Computed values

Task: estimate the r2SCAN on HSE06 geometries result for a Sr-on-Hf substitution neighboring a Nb-on-Hf substitution (Sr_Hf–Nb_Hf) in m-hafnia (charge 0, spin 1/2, about C1 symmetry, nucleus: Sr with 7 O at 2.33 to 2.47 Å, part of the defect, 2.37 Å from the atom with the most spin) (remark: this charge is never the stable one; the isotropic part lacks core polarization).
Answer: isotropic ⁸⁷Sr hyperfine coupling constant -21.6 MHz and b(⁸⁷Sr) (hyperfine convention A∥ = a + 2b) -5.68 MHz

Q: What does r2SCAN on HSE06 geometries give for a Sr-on-La substitution neighboring a F-on-O substitution (Sr_La–F_O) in A-lanthana (charge +1, spin 1/2, on the O site with 6 La at a mean 2.73 Å, about C1 symmetry, nucleus: Sr with 6 O at 2.38 to 2.83 Å and 1 F at 2.82 Å, part of the defect, 2.83 Å from the atom with the most spin) (remark: a lower, rearranged state exists; the isotropic part lacks core polarization)?
A: The isotropic ⁸⁷Sr hyperfine coupling constant is 5.05 MHz and the b(⁸⁷Sr) (hyperfine convention A∥ = a + 2b) is -0.60 MHz.

Task: estimate the DD-PBE0 on HSE06 geometries result for a Na-on-Sr substitution neighboring a Na-on-Sr substitution (Na_Sr–Na_Sr) in tetragonal STO (I4/mcm) (charge -1, spin 1/2, about C1 symmetry, nucleus: Sr with 12 O at 2.63 to 2.92 Å, 2.92 Å from the atom with the most spin) (remark: this charge is never the stable one; some of the distortion may be the host's own; the isotropic part lacks core polarization).
Answer: isotropic ⁸⁷Sr hyperfine coupling constant 3.39 MHz and b(⁸⁷Sr) (hyperfine convention A∥ = a + 2b) -0.13 MHz